NaLiO (P4/nmm, #129), -2.4% biaxial strain in the (001) plane
functional: MACE-MPA-0+D3(BJ) (machine-learned potential)
energy relative to the unstrained cell: 4.909 meV/atom
mean in-plane stress, positive in tension: -3.550 GPa

ordered MgSn0.25Ge0.25Si0.5O3 (P1, #1), +2% biaxial strain in the (100) plane
functional: SevenNet-l3i5 (machine-learned potential)
energy relative to the unstrained cell: 4.071 meV/atom
mean in-plane stress, positive in tension: 2.553 GPa